Relaxed structures from a DFT study of S at the (21-31) twin boundary in hcp Ru

They can include metastable forms and reference structures, such as a clean host or a free molecule. Learned potentials proposed many of the starting structures, and made any amorphous part.

A periodic cell (Ru167S), relaxed in r2SCAN with the first 24 atoms held:
168
Lattice="8.6692 6.1701 0 -6.474 6.1701 0 0 0 24.8674" pbc="T T T"
Ru -2.416 6.273 0.571
Ru 2.632 6.273 0.571
Ru 7.68 6.273 0.571
Ru -1.919 2.56 0.914
Ru 3.129 2.56 0.914
Ru 1.702 8.73 0.914
Ru -0.534 4.715 1.592
Ru 4.514 4.715 1.592
Ru 3.087 10.885 1.592
Ru 0.551 2.303 1.689
Ru -0.875 8.473 1.689
Ru 4.173 8.473 1.689
Ru -2.361 2.955 23.524
Ru 2.687 2.955 23.524
Ru -3.431 5.287 23.465
Ru 1.617 5.287 23.465
Ru 6.665 5.287 23.465
Ru 1.261 9.125 23.524
Ru 0.234 3.251 24.295
Ru -1.192 9.421 24.295
Ru 3.856 9.421 24.295
Ru -5.105 6.892 24.648
Ru -0.057 6.892 24.648
Ru 4.99 6.892 24.648
Ru -3.018 4.414 2.408
Ru 2.028 4.414 2.408
Ru 0.603 10.584 2.405
Ru -4.118 6.796 2.518
Ru 0.929 6.796 2.516
Ru 5.978 6.795 2.517
Ru -0.163 0.366 3.268
Ru -1.591 6.536 3.267
Ru 3.457 6.535 3.267
Ru -1.246 2.762 3.484
Ru 3.8 2.762 3.482
Ru 2.373 8.933 3.48
Ru 1.27 2.472 4.171
Ru -0.157 8.64 4.166
Ru 4.892 8.64 4.164
Ru -4.866 4.875 4.267
Ru 0.179 4.875 4.269
Ru 5.228 4.873 4.264
Ru -2.346 4.585 5.003
Ru 2.701 4.585 5
Ru 1.276 10.756 5
Ru -3.414 6.985 5.149
Ru 1.633 6.981 5.145
Ru 6.685 6.983 5.147
Ru 0.536 0.527 5.87
Ru -0.895 6.694 5.868
Ru 4.155 6.69 5.865
Ru -0.537 2.946 6.041
Ru -1.973 9.115 6.03
Ru 3.082 9.114 6.024
Ru 0.559 8.802 6.74
Ru 5.613 8.806 6.743
Ru 1.981 2.638 6.759
Ru -4.143 5.061 6.891
Ru 0.901 5.055 6.893
Ru 5.949 5.051 6.889
Ru -1.62 4.771 7.643
Ru 3.418 4.763 7.646
Ru 2.004 10.942 7.634
Ru -2.676 7.171 7.781
Ru 2.372 7.157 7.767
Ru 7.425 7.165 7.775
Ru -5.211 6.882 8.506
Ru -0.16 6.868 8.497
Ru 4.894 6.873 8.476
Ru -1.253 9.283 8.603
Ru 3.798 9.291 8.593
Ru 0.178 3.121 8.658
Ru -2.323 2.823 9.282
Ru 2.688 2.838 9.337
Ru 1.306 8.994 9.278
Ru -3.456 5.21 9.541
Ru 6.652 5.21 9.532
Ru 1.588 5.201 9.567
Ru -0.952 4.926 10.284
Ru 4.119 4.924 10.255
Ru 3.071 7.303 10.343
Ru 2.685 11.094 10.271
Ru -0.561 1.143 10.387
Ru -1.986 7.302 10.369
Ru 0.552 7.082 11.042
Ru 5.605 7.066 11.036
Ru -4.493 7.116 11.065
Ru -0.49 9.411 11.078
Ru 4.54 9.411 11.069
Ru 0.873 3.324 11.287
Ru 3.428 2.957 11.844
Ru -1.709 2.939 11.896
Ru 1.971 9.094 11.859
Ru 7.285 5.426 12.204
Ru -2.853 5.459 12.217
Ru 2.285 5.544 12.172
Ru -0.432 5.893 13.02
Ru -5.5 5.994 12.999
Ru 4.643 6.054 13.02
Ru 4.122 9.738 13.353
Ru -0.883 9.753 13.352
S 0.844 3.655 13.586
Ru -0.965 1.366 13.981
Ru -2.271 7.586 13.972
Ru 2.743 7.599 14.012
Ru -1.988 3.85 14.079
Ru 3.148 3.861 14.114
Ru 1.664 10.011 14.127
Ru 1.606 1.713 14.781
Ru 0.183 7.888 14.816
Ru -3.782 5.525 14.931
Ru 6.345 5.54 14.947
Ru 5.198 7.906 14.86
Ru 1.3 5.527 14.972
Ru -1.253 5.779 15.657
Ru 3.817 5.79 15.701
Ru 2.371 11.971 15.68
Ru -0.16 3.389 15.857
Ru -1.574 9.553 15.917
Ru 3.452 9.575 15.924
Ru -2.688 3.692 16.581
Ru 2.374 3.681 16.587
Ru 0.933 9.856 16.596
Ru -3.017 7.446 16.663
Ru 2.023 7.452 16.679
Ru 7.072 7.46 16.679
Ru 0.931 1.58 17.411
Ru -0.502 7.742 17.423
Ru 4.546 7.75 17.434
Ru 0.56 5.344 17.558
Ru 5.618 5.349 17.577
Ru -4.481 5.355 17.565
Ru -1.961 5.645 18.287
Ru 3.088 5.644 18.289
Ru 1.661 11.818 18.286
Ru -0.875 3.228 18.427
Ru 4.169 3.222 18.451
Ru 2.738 9.399 18.459
Ru -3.408 3.541 19.161
Ru 1.636 3.539 19.16
Ru 0.207 9.707 19.167
Ru -3.757 7.292 19.308
Ru 1.292 7.29 19.31
Ru 6.339 7.293 19.311
Ru 0.191 1.413 20.055
Ru -1.236 7.578 20.061
Ru 3.81 7.578 20.067
Ru -5.229 5.188 20.189
Ru -0.182 5.184 20.186
Ru 4.865 5.186 20.191
Ru -2.699 5.484 20.906
Ru 2.348 5.483 20.909
Ru 7.396 5.484 20.91
Ru -1.61 3.067 21.025
Ru 3.436 3.065 21.028
Ru 2.01 9.235 21.031
Ru 0.886 3.364 21.713
Ru -0.541 9.535 21.716
Ru 4.508 9.536 21.715
Ru -4.453 7.156 21.961
Ru 0.594 7.155 21.965
Ru 5.643 7.157 21.966
Ru -0.496 1.274 22.695
Ru -1.924 7.443 22.697
Ru 3.125 7.443 22.698
Ru -0.886 5.056 22.791
Ru 4.161 5.057 22.794
Ru 2.735 11.227 22.792

A slab (Ru168S, net moment 4.9 μB), relaxed in r2SCAN with the first 24 atoms held:
169
Lattice="8.6692 6.1701 0 -6.474 6.1701 0 0 0 36.56" pbc="T T F"
Ru -3.426 5.297 16.71
Ru 1.621 5.297 16.71
Ru 6.669 5.297 16.71
Ru -2.357 2.965 16.772
Ru 2.691 2.965 16.772
Ru 1.265 9.135 16.772
Ru 0.242 3.263 17.549
Ru -1.184 9.433 17.549
Ru 3.864 9.433 17.549
Ru -5.107 6.9 17.895
Ru -0.059 6.9 17.895
Ru 4.989 6.9 17.895
Ru -2.416 6.271 18.692
Ru 2.632 6.271 18.692
Ru 7.679 6.271 18.692
Ru -1.924 2.556 19.03
Ru 3.123 2.556 19.03
Ru 1.697 8.726 19.03
Ru -0.541 4.71 19.712
Ru 4.506 4.71 19.712
Ru 3.08 10.88 19.712
Ru 0.541 2.297 19.809
Ru -0.885 8.467 19.809
Ru 4.162 8.467 19.809
Ru -5.607 5.982 6.497
Ru -0.56 5.982 6.497
Ru 4.488 5.982 6.497
Ru 0.575 3.576 6.624
Ru -0.851 9.746 6.624
Ru 4.197 9.746 6.624
Ru -1.929 3.941 7.256
Ru 3.118 3.941 7.256
Ru 1.692 10.111 7.256
Ru -0.891 1.531 7.42
Ru -2.317 7.701 7.42
Ru 2.73 7.701 7.42
Ru 1.646 1.753 8.11
Ru 0.22 7.923 8.11
Ru 5.267 7.923 8.11
Ru -3.785 5.565 8.199
Ru 1.263 5.565 8.198
Ru 6.31 5.565 8.199
Ru -1.263 5.819 8.944
Ru 3.785 5.819 8.944
Ru 2.359 11.989 8.944
Ru -0.165 3.411 9.081
Ru -1.591 9.581 9.081
Ru 3.457 9.581 9.081
Ru -2.7 3.725 9.815
Ru 2.347 3.725 9.815
Ru 0.921 9.895 9.815
Ru -3.04 7.487 9.979
Ru 2.008 7.487 9.979
Ru 7.055 7.487 9.979
Ru 0.909 1.616 10.702
Ru -0.517 7.786 10.702
Ru 4.53 7.786 10.702
Ru -4.491 5.386 10.828
Ru 0.556 5.386 10.828
Ru 5.604 5.386 10.828
Ru -1.967 5.671 11.559
Ru 3.081 5.671 11.559
Ru 1.655 11.841 11.559
Ru -0.89 3.261 11.707
Ru 4.158 3.261 11.707
Ru 2.732 9.431 11.707
Ru -3.419 3.569 12.402
Ru 1.628 3.568 12.402
Ru 0.202 9.739 12.402
Ru -3.765 7.316 12.572
Ru 1.283 7.316 12.572
Ru 6.331 7.316 12.572
Ru 0.184 1.429 13.315
Ru -1.242 7.599 13.315
Ru 3.806 7.599 13.315
Ru -5.232 5.205 13.444
Ru -0.185 5.206 13.444
Ru 4.863 5.205 13.444
Ru -2.7 5.505 14.168
Ru 2.347 5.504 14.168
Ru 7.395 5.505 14.168
Ru -1.617 3.084 14.281
Ru 3.431 3.084 14.281
Ru 2.004 9.254 14.281
Ru 0.881 3.383 14.972
Ru -0.545 9.553 14.972
Ru 4.503 9.552 14.972
Ru -4.456 7.173 15.224
Ru 0.592 7.173 15.223
Ru 5.639 7.173 15.223
Ru -0.496 1.285 15.956
Ru -0.884 5.07 16.049
Ru 4.163 5.07 16.049
Ru -1.922 7.455 15.956
Ru 3.125 7.455 15.956
Ru 2.737 11.24 16.049
Ru -3.025 4.407 20.517
Ru 2.024 4.407 20.519
Ru 0.598 10.577 20.518
Ru -4.124 6.786 20.628
Ru 0.923 6.786 20.626
Ru 5.97 6.785 20.627
Ru -0.17 0.356 21.379
Ru -1.595 6.526 21.379
Ru 3.452 6.525 21.377
Ru 3.795 2.749 21.593
Ru -1.253 2.75 21.593
Ru 2.368 8.919 21.593
Ru 1.266 2.455 22.279
Ru -0.16 8.624 22.278
Ru 4.888 8.623 22.278
Ru -4.868 4.861 22.37
Ru 0.179 4.863 22.371
Ru 5.228 4.862 22.371
Ru -2.345 4.567 23.109
Ru 2.703 4.566 23.111
Ru 1.276 10.736 23.112
Ru -3.411 6.968 23.261
Ru 1.635 6.968 23.261
Ru 6.685 6.968 23.261
Ru 0.54 0.503 23.979
Ru -0.89 6.674 23.984
Ru 4.16 6.675 23.98
Ru -0.536 2.925 24.152
Ru -1.964 9.095 24.153
Ru 3.083 9.096 24.152
Ru 1.992 2.621 24.867
Ru 0.563 8.794 24.859
Ru 5.612 8.794 24.86
Ru -4.136 5.029 24.989
Ru 0.91 5.033 24.99
Ru 5.958 5.031 24.989
Ru -1.614 4.74 25.73
Ru 3.435 4.737 25.731
Ru 2.01 10.911 25.731
Ru 2.367 7.146 25.86
Ru 7.42 7.148 25.862
Ru -2.688 7.151 25.876
Ru -5.199 6.839 26.571
Ru -0.155 6.844 26.584
Ru 4.898 6.851 26.577
Ru 0.18 3.088 26.749
Ru 3.802 9.261 26.75
Ru -1.253 9.257 26.751
Ru -2.331 2.769 27.479
Ru 2.709 2.768 27.5
Ru 1.29 8.941 27.478
Ru -3.436 5.185 27.631
Ru 1.632 5.176 27.608
Ru 6.668 5.179 27.616
Ru -0.895 4.924 28.333
Ru 4.157 4.938 28.337
Ru -0.511 1.113 28.439
Ru -1.94 7.27 28.432
Ru 3.108 7.286 28.446
Ru 2.713 11.083 28.361
Ru 0.571 7.053 29.132
Ru 5.617 7.058 29.139
Ru -4.524 7.059 29.195
Ru 0.929 3.338 29.302
Ru -0.492 9.47 29.305
Ru 4.569 9.452 29.297
Ru -1.603 2.94 29.946
Ru 2.01 9.09 29.943
Ru 3.451 2.921 29.988
Ru -2.655 5.297 30.084
Ru 2.363 5.344 30.051
Ru 7.373 5.345 30.066
S -3.394 7.153 31.23

A slab (Ru168S, net moment 7.3 μB), relaxed in r2SCAN with the first 24 atoms held:
169
Lattice="8.6692 6.1701 0 -6.474 6.1701 0 0 0 36.56" pbc="T T F"
Ru -3.426 5.297 16.71
Ru 1.621 5.297 16.71
Ru 6.669 5.297 16.71
Ru -2.357 2.965 16.772
Ru 2.691 2.965 16.772
Ru 1.265 9.135 16.772
Ru 0.242 3.263 17.549
Ru -1.184 9.433 17.549
Ru 3.864 9.433 17.549
Ru -5.107 6.9 17.895
Ru -0.059 6.9 17.895
Ru 4.989 6.9 17.895
Ru -2.416 6.271 18.692
Ru 2.632 6.271 18.692
Ru 7.679 6.271 18.692
Ru -1.924 2.556 19.03
Ru 3.123 2.556 19.03
Ru 1.697 8.726 19.03
Ru -0.541 4.71 19.712
Ru 4.506 4.71 19.712
Ru 3.08 10.88 19.712
Ru 0.541 2.297 19.809
Ru -0.885 8.467 19.809
Ru 4.162 8.467 19.809
Ru -5.607 5.982 6.497
Ru -0.56 5.982 6.497
Ru 4.488 5.982 6.497
Ru 0.575 3.576 6.624
Ru -0.851 9.747 6.624
Ru 4.197 9.746 6.624
Ru -1.929 3.941 7.256
Ru 3.118 3.941 7.256
Ru 1.692 10.111 7.256
Ru -0.891 1.531 7.42
Ru -2.317 7.701 7.42
Ru 2.73 7.701 7.42
Ru 1.646 1.753 8.11
Ru 0.22 7.923 8.11
Ru 5.267 7.923 8.11
Ru -3.785 5.565 8.199
Ru 1.262 5.565 8.198
Ru 6.31 5.566 8.198
Ru -1.263 5.819 8.944
Ru 3.785 5.819 8.944
Ru 2.359 11.989 8.944
Ru -0.165 3.411 9.081
Ru -1.591 9.582 9.081
Ru 3.456 9.581 9.081
Ru -2.701 3.725 9.815
Ru 2.347 3.725 9.815
Ru 0.921 9.895 9.815
Ru -3.04 7.487 9.979
Ru 2.007 7.487 9.979
Ru 7.055 7.487 9.979
Ru 0.909 1.616 10.702
Ru -0.517 7.786 10.702
Ru 4.53 7.786 10.702
Ru -4.491 5.386 10.828
Ru 0.556 5.386 10.828
Ru 5.604 5.386 10.828
Ru -1.967 5.671 11.559
Ru 3.081 5.671 11.559
Ru 1.655 11.841 11.559
Ru -0.89 3.261 11.707
Ru 4.158 3.261 11.707
Ru 2.732 9.431 11.707
Ru -3.419 3.569 12.402
Ru 1.628 3.568 12.402
Ru 0.202 9.739 12.402
Ru -3.765 7.316 12.572
Ru 1.283 7.316 12.572
Ru 6.331 7.316 12.572
Ru 0.184 1.429 13.315
Ru -1.242 7.599 13.315
Ru 3.806 7.6 13.315
Ru -5.232 5.206 13.444
Ru -0.185 5.205 13.444
Ru 4.863 5.206 13.444
Ru -2.7 5.505 14.168
Ru 2.347 5.505 14.168
Ru 7.395 5.505 14.168
Ru -1.617 3.085 14.281
Ru 3.43 3.084 14.281
Ru 2.004 9.254 14.281
Ru 0.881 3.382 14.972
Ru -0.545 9.553 14.972
Ru 4.503 9.553 14.972
Ru -4.456 7.173 15.223
Ru 0.591 7.173 15.223
Ru 5.639 7.173 15.223
Ru -0.496 1.285 15.956
Ru -0.884 5.07 16.049
Ru 4.163 5.07 16.049
Ru -1.922 7.455 15.956
Ru 3.125 7.455 15.956
Ru 2.737 11.24 16.049
Ru -3.024 4.407 20.519
Ru 2.024 4.407 20.519
Ru 0.596 10.578 20.518
Ru -4.125 6.786 20.626
Ru 0.922 6.786 20.628
Ru 5.971 6.786 20.626
Ru -0.169 0.355 21.379
Ru -1.596 6.526 21.378
Ru 3.452 6.526 21.377
Ru -1.253 2.748 21.595
Ru 3.794 2.749 21.593
Ru 2.367 8.92 21.591
Ru 1.267 2.453 22.278
Ru -0.161 8.625 22.278
Ru 4.886 8.623 22.277
Ru -4.87 4.862 22.372
Ru 0.178 4.861 22.369
Ru 5.225 4.863 22.371
Ru -2.346 4.566 23.112
Ru 2.701 4.566 23.111
Ru 1.275 10.736 23.111
Ru -3.412 6.969 23.262
Ru 1.636 6.968 23.26
Ru 6.683 6.967 23.26
Ru 0.537 0.504 23.982
Ru -0.888 6.674 23.981
Ru 4.159 6.675 23.983
Ru -0.538 2.925 24.148
Ru -1.964 9.097 24.154
Ru 3.083 9.097 24.15
Ru 1.99 2.626 24.863
Ru 0.565 8.791 24.863
Ru 5.613 8.794 24.855
Ru -4.138 5.031 24.992
Ru 0.912 5.028 24.993
Ru 5.955 5.028 24.99
Ru -1.61 4.741 25.73
Ru 3.429 4.741 25.741
Ru 2.006 10.913 25.729
Ru -2.68 7.148 25.864
Ru 2.365 7.143 25.866
Ru 7.413 7.145 25.869
Ru -5.203 6.848 26.588
Ru -0.156 6.84 26.582
Ru 4.888 6.847 26.577
Ru 0.178 3.083 26.737
Ru -1.251 9.253 26.749
Ru 3.802 9.266 26.736
Ru -2.334 2.773 27.475
Ru 2.705 2.762 27.489
Ru 1.289 8.937 27.475
Ru -3.425 5.173 27.614
Ru 1.615 5.176 27.625
Ru 6.665 5.177 27.611
Ru 4.149 4.938 28.349
Ru -0.901 4.911 28.354
Ru -1.95 7.286 28.44
Ru 3.109 7.304 28.448
Ru 2.716 11.098 28.358
Ru -0.514 1.125 28.457
Ru -4.476 7.022 29.136
Ru 5.611 7.048 29.134
Ru 0.568 7.058 29.138
Ru -0.475 9.467 29.3
Ru 4.565 9.462 29.29
Ru 0.927 3.297 29.357
Ru 3.505 2.954 29.945
Ru 2.016 9.106 29.944
Ru -1.638 2.927 29.952
Ru -2.709 5.349 30.064
Ru 7.372 5.343 30.063
Ru 2.349 5.39 30.074
S 1.871 3.576 31.451

A slab (Ru168S, net moment 5.9 μB), relaxed in r2SCAN with the first 24 atoms held:
169
Lattice="8.6692 6.1701 0 -6.474 6.1701 0 0 0 36.56" pbc="T T F"
Ru -3.426 5.297 16.71
Ru 1.621 5.297 16.71
Ru 6.669 5.297 16.71
Ru -2.357 2.965 16.772
Ru 2.691 2.965 16.772
Ru 1.265 9.135 16.772
Ru 0.242 3.263 17.549
Ru -1.184 9.433 17.549
Ru 3.864 9.433 17.549
Ru -5.107 6.9 17.895
Ru -0.059 6.9 17.895
Ru 4.989 6.9 17.895
Ru -2.416 6.271 18.692
Ru 2.632 6.271 18.692
Ru 7.679 6.271 18.692
Ru -1.924 2.556 19.03
Ru 3.123 2.556 19.03
Ru 1.697 8.726 19.03
Ru -0.541 4.71 19.712
Ru 4.506 4.71 19.712
Ru 3.08 10.88 19.712
Ru 0.541 2.297 19.809
Ru -0.885 8.467 19.809
Ru 4.162 8.467 19.809
S 2.191 2.018 5.889
Ru -5.522 5.995 6.484
Ru -0.527 5.973 6.489
Ru 4.511 6.014 6.496
Ru 0.543 3.609 6.606
Ru -0.772 9.767 6.617
Ru 4.15 9.765 6.612
Ru 3.148 3.989 7.198
Ru 1.683 10.109 7.242
Ru -1.922 3.923 7.272
Ru -0.934 1.52 7.426
Ru -2.324 7.711 7.376
Ru 2.726 7.702 7.42
Ru 0.205 7.905 8.117
Ru 5.258 7.937 8.111
Ru 1.62 1.735 8.154
Ru -3.766 5.537 8.229
Ru 1.281 5.556 8.195
Ru 6.318 5.576 8.21
Ru -1.264 5.828 8.926
Ru 3.792 5.832 8.944
Ru 2.368 11.998 8.925
Ru -0.166 3.397 9.089
Ru -1.592 9.588 9.065
Ru 3.451 9.586 9.082
Ru -2.702 3.724 9.819
Ru 2.349 3.727 9.815
Ru 0.919 9.897 9.814
Ru -3.038 7.487 9.973
Ru 2.01 7.487 9.981
Ru 7.066 7.484 9.977
Ru 0.909 1.617 10.726
Ru -0.515 7.786 10.7
Ru 4.535 7.789 10.705
Ru -4.491 5.385 10.829
Ru 0.558 5.385 10.818
Ru 5.601 5.385 10.828
Ru -1.963 5.673 11.556
Ru 3.08 5.674 11.558
Ru 1.654 11.838 11.56
Ru -0.89 3.265 11.71
Ru 4.16 3.264 11.698
Ru 2.731 9.432 11.706
Ru -3.419 3.569 12.404
Ru 1.634 3.569 12.394
Ru 0.2 9.736 12.4
Ru -3.762 7.318 12.572
Ru 1.283 7.317 12.57
Ru 6.332 7.317 12.576
Ru 0.183 1.43 13.32
Ru -1.241 7.6 13.313
Ru 3.806 7.6 13.316
Ru -5.232 5.206 13.446
Ru -0.182 5.205 13.441
Ru 4.864 5.206 13.444
Ru -2.699 5.505 14.166
Ru 2.349 5.506 14.168
Ru 7.396 5.505 14.167
Ru -1.617 3.086 14.283
Ru 3.43 3.085 14.279
Ru 2.004 9.255 14.281
Ru 0.881 3.382 14.974
Ru -0.545 9.553 14.972
Ru 4.502 9.553 14.972
Ru -4.455 7.173 15.225
Ru 0.592 7.174 15.224
Ru 5.639 7.173 15.224
Ru -0.496 1.285 15.957
Ru -0.884 5.07 16.047
Ru 4.163 5.07 16.05
Ru -1.922 7.455 15.956
Ru 3.125 7.455 15.956
Ru 2.737 11.239 16.049
Ru -3.024 4.407 20.518
Ru 2.023 4.407 20.518
Ru 0.597 10.577 20.518
Ru -4.125 6.786 20.627
Ru 0.923 6.786 20.627
Ru 5.971 6.786 20.627
Ru -0.169 0.355 21.377
Ru -1.596 6.526 21.377
Ru 3.452 6.526 21.377
Ru -1.254 2.749 21.593
Ru 3.794 2.749 21.592
Ru 2.368 8.919 21.593
Ru 1.266 2.454 22.278
Ru -0.16 8.624 22.278
Ru 4.887 8.624 22.278
Ru -4.869 4.862 22.37
Ru 0.179 4.862 22.37
Ru 5.226 4.862 22.37
Ru -2.346 4.566 23.111
Ru 2.702 4.566 23.111
Ru 1.276 10.736 23.111
Ru -3.411 6.968 23.261
Ru 1.637 6.968 23.261
Ru 6.685 6.968 23.261
Ru 0.539 0.504 23.982
Ru -0.888 6.674 23.982
Ru 4.16 6.674 23.982
Ru -0.539 2.925 24.152
Ru -1.965 9.095 24.152
Ru 3.083 9.095 24.152
Ru 1.99 2.623 24.859
Ru 0.563 8.793 24.859
Ru 5.611 8.793 24.859
Ru -4.138 5.031 24.991
Ru 0.91 5.031 24.991
Ru 5.958 5.031 24.991
Ru -1.613 4.742 25.731
Ru 3.434 4.742 25.731
Ru 2.008 10.912 25.731
Ru -2.683 7.146 25.862
Ru 2.365 7.146 25.862
Ru 7.413 7.146 25.862
Ru -5.206 6.845 26.582
Ru -0.158 6.845 26.582
Ru 4.89 6.845 26.582
Ru 0.179 3.086 26.747
Ru -1.247 9.256 26.747
Ru 3.801 9.256 26.747
Ru -2.333 2.772 27.479
Ru 2.715 2.772 27.479
Ru 1.288 8.942 27.479
Ru -3.43 5.179 27.615
Ru 1.618 5.178 27.615
Ru 6.666 5.178 27.615
Ru -0.52 1.114 28.449
Ru -0.904 4.925 28.359
Ru 4.144 4.925 28.359
Ru -1.947 7.284 28.449
Ru 3.101 7.284 28.45
Ru 2.718 11.095 28.359
Ru -4.483 7.058 29.141
Ru 0.565 7.058 29.141
Ru 5.612 7.058 29.141
Ru 0.95 3.299 29.302
Ru -0.476 9.469 29.302
Ru 4.572 9.469 29.302
Ru -1.595 2.935 29.937
Ru 3.453 2.935 29.937
Ru 2.026 9.105 29.937
Ru -2.725 5.341 30.063
Ru 2.322 5.341 30.063
Ru 7.37 5.341 30.063

A slab (Ru168S, net moment 9.1 μB), relaxed in r2SCAN with the first 24 atoms held:
169
Lattice="8.6692 6.1701 0 -6.474 6.1701 0 0 0 36.56" pbc="T T F"
Ru -3.426 5.297 16.71
Ru 1.621 5.297 16.71
Ru 6.669 5.297 16.71
Ru -2.357 2.965 16.772
Ru 2.691 2.965 16.772
Ru 1.265 9.135 16.772
Ru 0.242 3.263 17.549
Ru -1.184 9.433 17.549
Ru 3.864 9.433 17.549
Ru -5.107 6.9 17.895
Ru -0.059 6.9 17.895
Ru 4.989 6.9 17.895
Ru -2.416 6.271 18.692
Ru 2.632 6.271 18.692
Ru 7.679 6.271 18.692
Ru -1.924 2.556 19.03
Ru 3.123 2.556 19.03
Ru 1.697 8.726 19.03
Ru -0.541 4.71 19.712
Ru 4.506 4.71 19.712
Ru 3.08 10.88 19.712
Ru 0.541 2.297 19.809
Ru -0.885 8.467 19.809
Ru 4.162 8.467 19.809
Ru -5.607 5.982 6.497
Ru -0.56 5.982 6.497
Ru 4.488 5.982 6.497
Ru 0.576 3.576 6.624
Ru -0.851 9.746 6.624
Ru 4.197 9.746 6.624
Ru -1.929 3.941 7.256
Ru 3.119 3.941 7.256
Ru 1.692 10.111 7.256
Ru -0.891 1.531 7.421
Ru -2.317 7.701 7.421
Ru 2.73 7.701 7.42
Ru 1.646 1.753 8.11
Ru 0.22 7.923 8.11
Ru 5.267 7.923 8.11
Ru -3.785 5.565 8.199
Ru 1.263 5.565 8.199
Ru 6.31 5.565 8.199
Ru -1.262 5.819 8.944
Ru 3.785 5.819 8.944
Ru 2.359 11.989 8.944
Ru -0.165 3.411 9.081
Ru -1.591 9.581 9.081
Ru 3.457 9.581 9.081
Ru -2.7 3.725 9.815
Ru 2.347 3.725 9.815
Ru 0.921 9.895 9.815
Ru -3.04 7.487 9.979
Ru 2.008 7.487 9.979
Ru 7.055 7.486 9.979
Ru 0.909 1.616 10.702
Ru -0.517 7.786 10.703
Ru 4.53 7.786 10.703
Ru -4.491 5.386 10.828
Ru 0.556 5.386 10.828
Ru 5.604 5.386 10.828
Ru -1.967 5.671 11.559
Ru 3.081 5.671 11.559
Ru 1.655 11.841 11.559
Ru -0.89 3.261 11.707
Ru 4.158 3.261 11.707
Ru 2.732 9.431 11.707
Ru -3.419 3.569 12.402
Ru 1.629 3.568 12.402
Ru 0.202 9.739 12.402
Ru -3.765 7.316 12.572
Ru 1.283 7.316 12.572
Ru 6.331 7.316 12.572
Ru 0.184 1.429 13.315
Ru -1.242 7.599 13.315
Ru 3.806 7.599 13.315
Ru -5.232 5.206 13.444
Ru -0.184 5.205 13.444
Ru 4.863 5.206 13.444
Ru -2.7 5.505 14.168
Ru 2.347 5.504 14.168
Ru 7.395 5.505 14.168
Ru -1.617 3.085 14.281
Ru 3.431 3.084 14.281
Ru 2.004 9.254 14.281
Ru 0.881 3.383 14.972
Ru -0.545 9.553 14.972
Ru 4.503 9.553 14.972
Ru -4.456 7.173 15.223
Ru 0.591 7.173 15.223
Ru 5.639 7.173 15.223
Ru -0.496 1.285 15.956
Ru -0.884 5.07 16.049
Ru 4.163 5.07 16.049
Ru -1.922 7.455 15.957
Ru 3.125 7.455 15.956
Ru 2.737 11.24 16.049
Ru -3.024 4.407 20.519
Ru 2.024 4.407 20.518
Ru 0.597 10.577 20.518
Ru -4.124 6.786 20.628
Ru 0.923 6.786 20.626
Ru 5.971 6.785 20.626
Ru -0.169 0.355 21.381
Ru -1.595 6.525 21.376
Ru 3.451 6.525 21.375
Ru -1.253 2.749 21.596
Ru 3.795 2.749 21.593
Ru 2.367 8.92 21.592
Ru 1.267 2.454 22.279
Ru -0.161 8.624 22.277
Ru 4.888 8.624 22.278
Ru -4.868 4.863 22.372
Ru 0.178 4.862 22.37
Ru 5.226 4.862 22.37
Ru -2.346 4.566 23.111
Ru 2.702 4.565 23.112
Ru 1.276 10.737 23.111
Ru -3.412 6.968 23.261
Ru 1.636 6.967 23.259
Ru 6.684 6.967 23.261
Ru 0.538 0.505 23.98
Ru -0.888 6.673 23.982
Ru 4.161 6.674 23.979
Ru -0.539 2.924 24.148
Ru -1.963 9.094 24.153
Ru 3.082 9.095 24.153
Ru 1.989 2.624 24.865
Ru 0.563 8.793 24.861
Ru 5.611 8.793 24.858
Ru -4.137 5.032 24.994
Ru 0.912 5.03 24.994
Ru 5.956 5.03 24.99
Ru -1.612 4.74 25.735
Ru 3.43 4.741 25.735
Ru 2.009 10.912 25.73
Ru -2.679 7.146 25.859
Ru 2.369 7.147 25.855
Ru 7.417 7.149 25.866
Ru -5.197 6.846 26.591
Ru -0.157 6.844 26.578
Ru 4.885 6.847 26.574
Ru -1.249 9.254 26.745
Ru 3.8 9.259 26.745
Ru 0.187 3.08 26.754
Ru -2.336 2.771 27.475
Ru 2.714 2.763 27.48
Ru 1.287 8.948 27.478
Ru -3.435 5.179 27.635
Ru 1.617 5.18 27.622
Ru 6.664 5.183 27.612
Ru -0.543 1.109 28.432
Ru -0.897 4.91 28.353
Ru 4.149 4.925 28.362
Ru -1.961 7.277 28.428
Ru 3.091 7.282 28.437
Ru 2.714 11.091 28.354
Ru 5.6 7.04 29.137
Ru 0.567 7.079 29.138
Ru -4.491 7.049 29.199
Ru 0.93 3.318 29.332
Ru 4.557 9.447 29.292
Ru -0.469 9.496 29.316
Ru -1.635 2.915 29.946
Ru 3.55 2.901 29.937
Ru 2.026 9.109 29.945
Ru -2.674 5.306 30.077
Ru 7.386 5.346 30.062
Ru 2.347 5.432 30.067
S 1.737 2.167 31.166
